Computed values

Formula & Space group & Case & Functional & Remark & Result \\
\hline
a Si dangling bond (backed by three O) near the interface of SiO2 on Si(110) & - & 4.3 Å into the amorphous SiO2 from interface 2, total charge 0, reaction: Si• + H2O → Si-OH + H & DFT-HSE06 & one path at one site in one model; an end point may not be fully relaxed; the path dips below its start; not checked against measurements & E$_{FS}$ − E$_{IS}$ -0.43 eV \\
3C-SiC & F$\bar{4}$3m, #216 & gold substituting for silicon, 3C polytype, charge +2, spin 1/2, about C3v symmetry, nucleus: Si with 4 C at 1.87 to 1.88 Å, 5.03 Å from the atom with the most spin, mean of 3 alike & PBEsol on HSE06 geometries & - & ∫(ρ↑ − ρ↓) dV over the atom's Voronoi cell 0.014 electrons \\
SiMe3Cl adsorbed on GaN(0001), with H on three in four of the top Ga atoms & - & coverage 0.95 per nm², reacted: split into SiC3H9 (on H) and Cl (on Ga), 1 Si-Cl bond opened & RPBE-D3//r²SCAN+rVV10 & not checked against measurements; the slab has an unscreened polarization field; other products may be lower & E$_{ads}$ for reactive adsorption from the gas phase (negative if exothermic) -1.15 eV \\
one additional N atom incorporated in an amorphous Ru$_{50}$Ta$_{50}$ matrix & - & averaged over structural models, half occupation of the deepest site at equilibrium with ideal-gas N$_2$ & DFT-r2SCAN & not checked against measurements; a most stable site has a host atom moved to another place, and a lower one may have been missed; a learned potential made the glass & log10 of the gas pressure in bar at 25 °C -60.3; log10 of the gas pressure in bar at 100 °C -46.4; log10 of the gas pressure in bar at 400 °C -21.7 \\
the gas-phase reaction LaCp2(nPr) → LaCp2 + nPr & - & - & a collision-limit estimate on PBE0-D3(BJ) & not checked against measurements & common logarithm of an upper bound on the high-pressure-limit rate constant in s⁻¹ at 200 °C -7.1; common logarithm of an upper bound on the high-pressure-limit rate constant in s⁻¹ at 300 °C -2.3; common logarithm of an upper bound on the high-pressure-limit rate constant in s⁻¹ at 400 °C 1.1 \\
subsurface interstitial H under the Si-terminated MnP-type RhSi(011) surface & - & axes b < a < c, the most weakly bound atom of an adsorbed layer of 10.1 H atoms/nm² (8 per cell), with the others left on the surface, most stable site up to 2.15 Å deep & BEEF-vdW on rescaled rev-vdW-DF2 geometries & the same calculation in rev-vdW-DF2 missed its lab check on pure metals & energy difference ΔE with respect to H at the surface adsorption site 0.91 eV \\
monoclinic ZrO$_2$ & P2$_1$/c, #14 & fluorine substituting for oxygen neighboring fluorine substituting for oxygen, charge +1, spin 1/2, on the O site with 3 Zr at a mean 2.09 Å and the O site with 3 Zr at a mean 2.09 Å, about C1 symmetry, nucleus: F with 3 Zr at 2.20 to 2.29 Å and 1 O at 2.49 Å, part of the defect, 2.21 Å from the atom with the most spin & DD-PBE0 on HSE06 geometries & - & ¹⁹F isotropic hfc constant -2.82 MHz; anisotropic hf coupling A$_{aniso}$ of ¹⁹F (A∥ = A$_{iso}$ + 2A_aniso) 8.31 MHz; ∫(ρ↑ − ρ↓) dV over the atom's Voronoi cell 0.014 electrons \\
Mg segregated at the Σ9 (221)[1$\bar{1}$0] symmetric tilt grain boundary in fcc Rh & - & site of lowest segregation energy, one solute atom per 0.87 nm² & DFT-r2SCAN & - & minimum Mg-Rh distance from the solute 2.69 Å; Bader partial charge of the Mg impurity atom 1.62 e; magnesium solute atomic volume from Voronoi analysis 14.2 Å^3 \\
gaseous Re(OMe) & - & name: methoxorhenium & G0W0@ωB97X-D3(BJ)//ωB97X-D3(BJ) & not checked against measurements & binding energy of the occupied level numbered 7 from the HOMO, degenerate sets counted once 11.6 eV; binding energy of the occupied level numbered 8 from the HOMO, degenerate sets counted once 12.1 eV; binding energy of the occupied level numbered 9 from the HOMO, degenerate sets counted once 15.4 eV; binding energy of the occupied level numbered 10 from the HOMO, degenerate sets counted once 15.7 eV; binding energy of the occupied level numbered 11 from the HOMO, degenerate sets counted once 16.1 eV; binding energy of the occupied level numbered 12 from the HOMO, degenerate sets counted once 22.3 eV \\
amorphous In-Zn oxide (In:Zn = 1:5) & - & Zn atom (bonded to 4 O at 1.93 to 2.02 Å), defect-free, quenched sample 3 & HSE06 on r²SCAN geometries & such values missed their lab check; a learned potential made the glass & zinc-67 quadrupolar coupling C_Q -15.8 MHz \\
regular C-C bond with added Cl in interface model 4 of SiO$_2$ on the polar faces of 4H-SiC & - & 1.1 Å into the 4H-SiC from its (0001) silicon-face interface with SiO$_2$ (interface 1) & DFT-r2SCAN & one site in one model; a metastable level in HSE06; the passivant doesn't stay bonded at the defect; the defect moves or rebonds away from this site; its depth differs with its charge; the same calculation in HSE06 missed its lab check & (0/-1) charge transition level above the VBM of 4H-SiC 0.84 eV \\
triclinic Ge$_4$SeS$_3$ & P$\bar{1}$, #2 & hafnium substituting for germanium, alloy with ordered site occupancy, 2i crystallographic site with 3 adjacent sulfur atoms, 2.44 Å away on average & DFT-HSE06 & a less sure level & full width at half maximum of the emission band at 300 K for hole capture at charge +1 0.26 eV \\
HfO2 & Pca21 & Sc on Hf's site, charge 0, spin 1/2, about C1 symmetry, nucleus: O with 3 Hf at 2.03 to 2.21 Å, 2.59 Å from the atom with the most spin & DFT-HSE06 & a lower, rearranged state exists; the electron may be partly the host's own & isotropic part of the ¹⁷O hyperfine tensor -13.0 MHz; axial component of the ¹⁷O hyperfine tensor, (A∥ − A$_{iso}$)/2 -13.5 MHz; quadrupolar coupling constant χ of oxygen-17 2.10 MHz; asymmetry parameter of the electric-field-gradient (EFG) tensor 0.64; ∫(ρ↑ − ρ↓) dV over the atom's Voronoi cell 0.077 electrons; s-orbital spin population in the atom's PAW sphere 0.002 electrons \\
near-interface N dangling bond back-bonded to two Si for Si$_3$N$_4$ on polar GaN faces & - & 3.3 Å into the amorphous Si3N4 from interface 1, the Ga face, (0001), of GaN against Si3N4, total charge 0, reaction: N• + H2 → N-H + H & r²SCAN + harmonic transition-state theory & one path at one site in one model; only H's modes are counted; no tunnelling; not checked against measurements & factor by which the forward reaction is faster with hydrogen than with deuterium at 125 °C 3.5; factor by which the forward reaction is faster with hydrogen than with deuterium at 400 °C 2.5; kinetic isotope effect on the reverse rate constant, k$_H$/k$_D$, at 125 °C 2.6; kinetic isotope effect on the reverse rate constant, k$_H$/k$_D$, at 400 °C 2.0 \\
hexagonal La$_2$O$_3$ & - & zinc substituting for lanthanum, charge +1, spin 1, about Cs symmetry, nucleus: La with 7 O at 2.35 to 2.81 Å, 2.76 Å from the atom with the most spin, mean of 2 alike & PBEsol on HSE06 geometries & a lower, rearranged state exists & ∫(ρ↑ − ρ↓) dV over the atom's Voronoi cell -0.005 electrons \\
bare Cu(100) & - & ordered monolayer of the thiol C11H22S (R-SH → RS* + ½ H2, R = undec-10-enyl), 3.94 molecules per nm², 1 per cell & optB88-vdW on rev-vdW-DF2 geometries & not checked against measurements; without the metal adatoms that real thiolates bind & reaction energy per molecule relative to the uncoated surface and gas-phase molecules (negative = favorable) -2.57 eV \\
the aqueous reaction Br2 + GeH2(GeH3)2 → GeH3Br + GeH2Br(GeH3) & - & undissociated molecules at 1 mol/L in pure water, no explicit solvent & ωB97M-V/C-PCM//B3LYP-D4 & checked against only a few measurements & reaction free energy at 25 °C -228.8 kJ mol⁻¹ \\
first transition state in the aqueous cleavage of the Si-O bond of Si(CF3)(OH)2-OSiH3 (a cluster model of a low-k film or a silane's monolayer) by HF & - & 3 further explicit waters, etchant at 1 mol/L, associative path; at this point: Si-F forms and 2 H transfers & ωB97M-V/SMD//B3LYP-D4 & - & Wiberg bond order between the central Si and the leaving O 0.73; IAO partial charge of the central Si 1.77 e; IAO atomic charge on the departing O atom -1.01 e; WBI of the forming Si–F bond 0.15 \\
reaction Mo(PhMe)2* → Mo(PhMe)* + PhMe* on Mo(110) precovered with 9.1 H per nm² & - & cell cross-section 1.75 nm^2 & harmonic transition-state theory on optB88-vdW//rev-vdW-DF2 & the same calculation in rev-vdW-DF2 missed its lab check on clean surfaces' barriers; the path may rise further; only an estimate, as no saddle converged; may be too fast, as any rise to the separated fragments isn't counted & log10 of the rate constant of the forward reaction in s⁻¹ at 200 °C 2.6; log10 of the rate constant of the forward reaction in s⁻¹ at 300 °C 4.3; log10 of the rate constant of the forward reaction in s⁻¹ at 400 °C 5.4 \\
the reaction Ni(PF3)4* → Ni(PF3)3* + PF3* on Al/Ni-terminated NiAl(110) precovered with 1.8 PF3 per nm² & - & 1.64 nm² cell & RPBE//rev-vdW-DF2 & the reactant is unbound in this method, so this means little & reaction barrier measured from the adsorbed reactant 1.23 eV \\
α-cristobalite SiO$_2$(101) surface with 4.9 single silanol groups per nm² & - & band of the torsion of OH bonded to Si (mixed with the motion of the slab's own bonds; the highest in wavenumber of 3 such; one mode per cell) at the reacting site after the step Si-O-H* + HfCl4 → Si-O-HfCl3* + HCl (earlier: SiCl4 binds at O-H and loses Cl as HCl, then H2O replaces the grafted group's Cl with OH, releasing HCl (three times)), supercell cross-section 1.6 nm² & DFT-PBEsol & such values missed their lab check in r2SCAN+rVV10; the product may have lower forms; less sure, as it couples to atoms that were held & harmonic wavenumber 843 cm-1 \\
CH$_2$CHCHO* dissociation to CH$_2$CHCO* + H* at the (111) surface of nickel & - & - & rev-vdW-DF2 & this method missed its lab check & reaction barrier measured from the adsorbed reactant 0.51 eV; apparent activation energy relative to the gas-phase reactant -1.33 eV \\
diamond:B (Fd-3m host, 0.781% B occupancy of the C sites, 1.4×10²¹ dopants per cm³) & - & non-SOC calculation, ordered array of neutral impurities, host at its undoped r2SCAN lattice constants & HSE06 on r²SCAN geometries & not checked against measurements & doped-to-undoped band velocity ratio at the Fermi surface, corrected for supercell band folding 0.98; Bloch character of the unfolded band at the Fermi energy 90 %; B band character at E$_F$ 3.9 %; Fermi-surface band character from the original atom on the dopant site, before substitution 0.8 % \\
α-Al$_2$O$_3$ & - & zirconium substituting for aluminum neighboring zirconium substituting for aluminum, charge +1, spin 1/2, about D3 symmetry, nucleus: O with 4 Al at 1.84 to 1.97 Å, 4.32 Å from the atom with the most spin, mean of 6 alike & r²SCAN on HSE06 geometries & - & quadrupolar coupling constant χ of oxygen-17 2.08 MHz; ∫(ρ↑ − ρ↓) dV over the atom's Voronoi cell 0.001 electrons \\
amorphous In-Zn-O with In:Zn = 1:1 & - & O atom (bonded to 2 In and 2 Zn; 3.27 Å from the defect) (the higher in coupling of 2 such) at an O vacancy with one H 4.2 Å away (charge +1; as H on metal; the missing O was bonded to 3 In and 1 Zn; the metals nearest to the vacant site are In at 2.0 Å, In at 2.3 Å, In at 2.5 Å, Zn at 2.6 Å and Zn at 2.6 Å) & DFT-r2SCAN & such values missed their lab check; a learned potential made the glass & NQCC C_Q for ¹⁷O 2.63 MHz; EFG tensor asymmetry 0.33 \\
bare tetragonal SrTiO3(001), TiO2-ended & - & ordered monolayer of the sulfonic acid C8H18O3S (R-SO3H → RSO3* + H*, R = octyl, H* on a surface anion), 3.3 molecules/nm², 1 per cell & rev-vdW-DF2 & this kind of calculation missed its lab check; such tilts were far too large & off-normal tilt of the molecular chains 56 ° \\
Ti impurity in a Σ5(001) twist boundary of FCC Ir & - & on Ir sites, solute coverage 1.35 atoms/nm² & LAK + Landauer transport & the same calculation in r2SCAN missed its lab check on pure metals' clean boundaries; may not be converged & excess specific resistance relative to the clean boundary 0.078 fΩ m²; specific resistance (resistance × area) 0.702 fΩ m²; R̄ 58.3 %; ballistic Landauer conductance per unit area 0.8308 ×10¹⁵ S/m² \\
AlN(10$\bar{1}$0) with Al-OH and N-H surface groups, one on each top Al and N atom & - & reaction O-H* + Ti(NMe2)4 → O-Ti(NMe2)3* + HNMe2 (first ligand exchange), periodic surface cell, 0.93 nm² & r²SCAN+rVV10 & not checked against measurements; other bonds change too & ΔE$_{rxn}$ from the separated reactants to the separated products -1.42 eV; E$_{rxn}$ with the gaseous product still adsorbed, relative to the separated reactants -1.48 eV; E$_{des}$ (product) 0.06 eV \\
Si(100)-(2×1), with one H on each dimer atom & - & reaction Si-H* + Cu(acac)2 → Si-Cu(acac)* + Hacac (ligand exchange on a hydrogen-ended surface), 1.18 nm² cell & HSE06-D3(BJ)//r²SCAN+rVV10 & not checked against measurements & adsorption energy before reaction (negative if bound) -0.85 eV; ΔE$_{rxn}$ from the separated reactants to the separated products 0.32 eV; reaction energy ΔE, separated reactants → separated products, at the most favorable site found 0.22 eV; E$_{rxn}$ with the gaseous product still adsorbed, relative to the separated reactants -0.43 eV; E$_{des}$ (product) 0.76 eV \\
otherwise bare InSb(110) & - & reaction Cl* + H* → HCl(g) (recombinative desorption) at two top atoms that face each other across a trough (In-Cl and Sb-H), periodic surface cell, 1.80 nm² & transition-state theory on HSE06-D3(BJ)//r²SCAN+rVV10 & r2SCAN+rVV10 missed its lab check on barriers; the products lie above the transition state & decadic logarithm of the kinetic constant for passing over the barrier, k in s⁻¹, at 300 °C 8.9; decadic logarithm of the kinetic constant for passing over the barrier, k in s⁻¹, at 400 °C 9.5; decadic logarithm of the kinetic constant for passing over the barrier, k in s⁻¹, at 500 °C 9.9 \\
reaction HfCpCl3* + H* → HfCl3* + CpH* on Hf/N-terminated HfN(100) & - & - & optB88-vdW//rev-vdW-DF2 & the same calculation in rev-vdW-DF2 missed its lab check; the saddle is only one stage's, and another may be higher; DFT didn't follow the whole path & energy barrier measured from the isolated adsorbed reactants 1.55 eV \\
amorphous In-Zn-O with In:Zn = 5:1 & - & O atom (bonded to 3 In; 3.68 Å from the defect) at an O vacancy with one H 3.4 Å away (charge -1; as H on metal; the missing O was bonded to 3 In and 1 Zn; the metals nearest to the vacant site are In at 1.7 Å, In at 2.0 Å, In at 2.4 Å, In at 2.5 Å and Zn at 3.7 Å) & LAK on r²SCAN geometries & such values missed their lab check; a learned potential made the glass; the structure isn't a minimum in HSE06; it may ionize in a larger cell; metals trap two of the electrons, and in HSE06 such forms are almost never as stable as charge +1 & NQCC C_Q for ¹⁷O 4.88 MHz \\